1. PdSi (Pnma, #62), suspended 0.93 nm diameter [001]-oriented nanowire, wire stoichiometry Pd14Si14, 28 atoms in the 1D unit cell: RPBE on rescaled r2SCAN geometries (remark: this method missed its lab check on elements' work functions; partly reconstructed from the ideal cut) electron work function 4.33 eV